According to a mean-field microkinetic model on r2SCAN+rVV10//rev-vdW-DF2 (worse than guessing on published processes), AB-type thermal ALD of Rh on Rh(100) (A = [RhCl(PF3)2]2, B = Si2H6) (doses: 10 Pa for 2 s then 100 Pa for 10 s, with 5 s purges) (remark: this model missed its lab check; some by-products' volatility is assumed; self-limited growth, with solid Rh2Si favoured; not yet steady; growth that counts as self-limited may still rise with the dose) has a net Rh gain per ALD cycle at a substrate temperature of 300 °C of 23 atoms/nm².